First-principles data

Q: What does r2SCAN+U+rVV10 give for ClCrO$_{8}$S$_{2}$ (No. 12)?
A: The zz component of the Cr electric-field-gradient tensor in its principal axis system is -2.57 ×10²¹ V/m², the EFG asymmetry parameter η at the Cr site is 0.44, the absolute value of the nuclear quadrupole coupling constant of chromium is 9.31 MHz, the highest-frequency Cr NQR line is 4.80 MHz, the zz component of the S electric-field-gradient tensor in its principal axis system is -4.18 ×10²¹ V/m² and the EFG asymmetry parameter η at the S site is 0.15.

Task: estimate the DFT-r2SCAN result for Hf$_{5}$PdSn$_{3}$ (No. 193).
Answer: zz component of the Pd electric-field-gradient tensor in its principal axis system -4.59 ×10²¹ V/m², EFG asymmetry parameter η at the Pd site 0.00, absolute value of the nuclear quadrupole coupling constant of palladium 73.2 MHz, highest-frequency Pd NQR line 22.0 MHz, zz component of the Sn electric-field-gradient tensor in its principal axis system 6.60 ×10²¹ V/m² and EFG asymmetry parameter η at the Sn site 0.25

Task: estimate the r2SCAN+U+rVV10 result for CsFeI$_{3}$ (No. 15).
Answer: zz component of the Cs electric-field-gradient tensor in its principal axis system 2.54 ×10²¹ V/m², EFG asymmetry parameter η at the Cs site 0.23, absolute value of the nuclear quadrupole coupling constant of cesium 0.211 MHz, highest-frequency Cs NQR line 0.045 MHz, zz component of the Fe electric-field-gradient tensor in its principal axis system 18.3 ×10²¹ V/m² and EFG asymmetry parameter η at the Fe site 0.13

Q: What does DFT-r2SCAN give for Ca$_{2}$Al(SO$_{4}$)$_{2}$ClF$_{2}$·4H$_{2}$O (No. 87)?
A: The zz component of the S electric-field-gradient tensor in its principal axis system is 0.113 ×10²¹ V/m², the EFG asymmetry parameter η at the S site is 0.00, the absolute value of the nuclear quadrupole coupling constant of sulfur is 0.189 MHz, the highest-frequency S NQR line is 0.095 MHz, the zz component of the Cl electric-field-gradient tensor in its principal axis system is 3.47 ×10²¹ V/m² and the EFG asymmetry parameter η at the Cl site is 0.00.

Q: What does r2SCAN+U+rVV10 give for F$_{12}$FeSb$_{2}$ (No. 2)?
A: The zz component of the Fe electric-field-gradient tensor in its principal axis system is 20.3 ×10²¹ V/m², the EFG asymmetry parameter η at the Fe site is 0.10, the zz component of the Sb electric-field-gradient tensor in its principal axis system is 5.04 ×10²¹ V/m², the EFG asymmetry parameter η at the Sb site is 0.26, the absolute value of the nuclear quadrupole coupling constant of antimony is 66.1 MHz and the highest-frequency Sb NQR line is 19.6 MHz.

Q: What does DFT-r2SCAN give for Ba2CuN2 (I4/mmm)?
A: The zz component of the Ba electric-field-gradient tensor in its principal axis system is 12.7 ×10²¹ V/m², the EFG asymmetry parameter η at the Ba site is 0.00, the absolute value of the nuclear quadrupole coupling constant of barium is 72.5 MHz, the highest-frequency Ba NQR line is 36.2 MHz, the zz component of the Cu electric-field-gradient tensor in its principal axis system is -12.3 ×10²¹ V/m² and the EFG asymmetry parameter η at the Cu site is 0.00.

Task: estimate the DFT-r2SCAN result for TiPt5Ga (P4/mmm).
Answer: zz component of the Ti electric-field-gradient tensor in its principal axis system -1.15 ×10²¹ V/m², EFG asymmetry parameter η at the Ti site 0.00, absolute value of the nuclear quadrupole coupling constant of titanium 6.88 MHz, highest-frequency Ti NQR line 1.48 MHz, zz component of the Ga electric-field-gradient tensor in its principal axis system 0.06 ×10²¹ V/m² and EFG asymmetry parameter η at the Ga site 0.00

Q: What does r2SCAN+rVV10 give for C14H17FN2O2S (P21)?
A: The zz component of the S electric-field-gradient tensor in its principal axis system is -19.8 ×10²¹ V/m², the EFG asymmetry parameter η at the S site is 0.58, the absolute value of the nuclear quadrupole coupling constant of sulfur is 33.2 MHz, the highest-frequency S NQR line is 17.5 MHz, the zz component of the F electric-field-gradient tensor in its principal axis system is 28.1 ×10²¹ V/m² and the EFG asymmetry parameter η at the F site is 0.14.

Q: What does DFT-r2SCAN give for Sc6As2P3Te (C2/m)?
A: The zz component of the As electric-field-gradient tensor in its principal axis system is 0.21 ×10²¹ V/m², the EFG asymmetry parameter η at the As site is 0.10, the absolute value of the nuclear quadrupole coupling constant of arsenic is 1.54 MHz, the highest-frequency As NQR line is 0.772 MHz, the zz component of the Te electric-field-gradient tensor in its principal axis system is 1.80 ×10²¹ V/m² and the EFG asymmetry parameter η at the Te site is 0.34.

Task: estimate the DFT-r2SCAN result for C$_{6}$Cs$_{2}$FeN$_{6}$Yb (No. 225).
Answer: zz component of the Cs electric-field-gradient tensor in its principal axis system 0.00 ×10²¹ V/m², zz component of the Yb electric-field-gradient tensor in its principal axis system 0.00 ×10²¹ V/m², zz component of the Fe electric-field-gradient tensor in its principal axis system 0.00 ×10²¹ V/m², zz component of the C electric-field-gradient tensor in its principal axis system -6.33 ×10²¹ V/m², EFG asymmetry parameter η at the C site 0.00 and zz component of the N electric-field-gradient tensor in its principal axis system -6.01 ×10²¹ V/m²

Q: What does DFT-r2SCAN give for Cu$_{2}$Ga$_{2}$Hf (No. 139)?
A: The zz component of the Hf electric-field-gradient tensor in its principal axis system is 11.9 ×10²¹ V/m², the EFG asymmetry parameter η at the Hf site is 0.00, the absolute value of the nuclear quadrupole coupling constant of hafnium is 970 MHz, the highest-frequency Hf NQR line is 208 MHz, the zz component of the Cu electric-field-gradient tensor in its principal axis system is 0.33 ×10²¹ V/m² and the EFG asymmetry parameter η at the Cu site is 0.00.

Task: estimate the DFT-r2SCAN result for LiPaNSe (R-3m).
Answer: zz component of the Li electric-field-gradient tensor in its principal axis system 0.022 ×10²¹ V/m², EFG asymmetry parameter η at the Li site 0.00, absolute value of the nuclear quadrupole coupling constant of lithium 0.021 MHz, highest-frequency Li NQR line 0.011 MHz, zz component of the N electric-field-gradient tensor in its principal axis system -0.53 ×10²¹ V/m² and EFG asymmetry parameter η at the N site 0.00

Task: estimate the r2SCAN+rVV10 result for LaP$_{2}$S$_{6}$Tl (No. 14).
Answer: zz component of the Tl electric-field-gradient tensor in its principal axis system 5.05 ×10²¹ V/m², EFG asymmetry parameter η at the Tl site 0.46, zz component of the La electric-field-gradient tensor in its principal axis system 3.62 ×10²¹ V/m², EFG asymmetry parameter η at the La site 0.65, absolute value of the nuclear quadrupole coupling constant of lanthanum 18.0 MHz and highest-frequency La NQR line 3.69 MHz

Task: estimate the r2SCAN+rVV10 result for C$_{24}$H$_{38}$Br$_{2}$NiO$_{2}$P$_{2}$ (No. 2).
Answer: zz component of the O electric-field-gradient tensor in its principal axis system 16.2 ×10²¹ V/m², EFG asymmetry parameter η at the O site 0.59, absolute value of the nuclear quadrupole coupling constant of oxygen 10.0 MHz, highest-frequency O NQR line 2.85 MHz, zz component of the Br electric-field-gradient tensor in its principal axis system 40.3 ×10²¹ V/m² and EFG asymmetry parameter η at the Br site 0.22

Q: What does DFT-r2SCAN give for Sc3ZrAl4 (Pmma)?
A: The zz component of the Zr electric-field-gradient tensor in its principal axis system is 2.28 ×10²¹ V/m², the EFG asymmetry parameter η at the Zr site is 0.34, the absolute value of the nuclear quadrupole coupling constant of zirconium is 9.70 MHz and the highest-frequency Zr NQR line is 2.85 MHz.

Q: What does DFT-r2SCAN give for CuMnRh$_{14}$ (No. 123)?
A: The zz component of the Mn electric-field-gradient tensor in its principal axis system is -0.51 ×10²¹ V/m², the EFG asymmetry parameter η at the Mn site is 0.00, the absolute value of the nuclear quadrupole coupling constant of manganese is 4.04 MHz, the highest-frequency Mn NQR line is 1.21 MHz, the zz component of the Cu electric-field-gradient tensor in its principal axis system is 1.08 ×10²¹ V/m² and the EFG asymmetry parameter η at the Cu site is 0.00.

Task: estimate the DFT-r2SCAN result for CaMg9Au3 (C2/m).
Answer: zz component of the Ca electric-field-gradient tensor in its principal axis system -0.98 ×10²¹ V/m², EFG asymmetry parameter η at the Ca site 0.31, absolute value of the nuclear quadrupole coupling constant of calcium 0.967 MHz and highest-frequency Ca NQR line 0.205 MHz

Q: What does r2SCAN+U+rVV10 give for C$_{12}$H$_{24}$Ca$_{2}$CoN$_{6}$O$_{24}$ (No. 2)?
A: The zz component of the Ca electric-field-gradient tensor in its principal axis system is 1.71 ×10²¹ V/m², the EFG asymmetry parameter η at the Ca site is 0.65, the absolute value of the nuclear quadrupole coupling constant of calcium is 1.68 MHz, the highest-frequency Ca NQR line is 0.345 MHz, the zz component of the Co electric-field-gradient tensor in its principal axis system is -16.9 ×10²¹ V/m² and the EFG asymmetry parameter η at the Co site is 0.18.

Q: What does r2SCAN+rVV10 give for CsSe$_{3}$SnTl (No. 12)?
A: The zz component of the Cs electric-field-gradient tensor in its principal axis system is 5.60 ×10²¹ V/m², the EFG asymmetry parameter η at the Cs site is 0.30, the absolute value of the nuclear quadrupole coupling constant of cesium is 0.465 MHz, the highest-frequency Cs NQR line is 0.099 MHz, the zz component of the Tl electric-field-gradient tensor in its principal axis system is 11.8 ×10²¹ V/m² and the EFG asymmetry parameter η at the Tl site is 0.81.

Task: estimate the DFT-r2SCAN result for Sc2MgMn (P4/mmm).
Answer: zz component of the Sc electric-field-gradient tensor in its principal axis system 0.42 ×10²¹ V/m², EFG asymmetry parameter η at the Sc site 0.00, absolute value of the nuclear quadrupole coupling constant of scandium 2.25 MHz, highest-frequency Sc NQR line 0.482 MHz, zz component of the Mg electric-field-gradient tensor in its principal axis system 0.01 ×10²¹ V/m² and zz component of the Mn electric-field-gradient tensor in its principal axis system 0.70 ×10²¹ V/m²

Task: estimate the r2SCAN+U+rVV10 result for TlCrBr3 (Pm-3m).
Answer: zz component of the Tl electric-field-gradient tensor in its principal axis system 0.00 ×10²¹ V/m², zz component of the Cr electric-field-gradient tensor in its principal axis system 0.00 ×10²¹ V/m², zz component of the Br electric-field-gradient tensor in its principal axis system 25.2 ×10²¹ V/m², EFG asymmetry parameter η at the Br site 0.00, absolute value of the nuclear quadrupole coupling constant of bromine 188 MHz and highest-frequency Br NQR line 94.0 MHz

Task: estimate the DFT-r2SCAN result for Ce$_{3}$NOSe$_{2}$ (No. 12).
Answer: zz component of the O electric-field-gradient tensor in its principal axis system -1.32 ×10²¹ V/m², EFG asymmetry parameter η at the O site 0.53, absolute value of the nuclear quadrupole coupling constant of oxygen 0.815 MHz, highest-frequency O NQR line 0.233 MHz, zz component of the N electric-field-gradient tensor in its principal axis system -0.96 ×10²¹ V/m² and EFG asymmetry parameter η at the N site 0.15

Task: estimate the DFT-r2SCAN result for As$_{2}$Pd$_{4}$Y (No. 136).
Answer: zz component of the Y electric-field-gradient tensor in its principal axis system -4.04 ×10²¹ V/m², EFG asymmetry parameter η at the Y site 0.09, zz component of the As electric-field-gradient tensor in its principal axis system -9.00 ×10²¹ V/m², EFG asymmetry parameter η at the As site 0.71, absolute value of the nuclear quadrupole coupling constant of arsenic 67.7 MHz and highest-frequency As NQR line 36.6 MHz

Task: estimate the r2SCAN+rVV10 result for CsHI6 (P-1).
Answer: zz component of the Cs electric-field-gradient tensor in its principal axis system 3.34 ×10²¹ V/m², EFG asymmetry parameter η at the Cs site 0.78, absolute value of the nuclear quadrupole coupling constant of cesium 0.277 MHz, highest-frequency Cs NQR line 0.055 MHz, zz component of the H electric-field-gradient tensor in its principal axis system 0.46 ×10²¹ V/m² and EFG asymmetry parameter η at the H site 0.18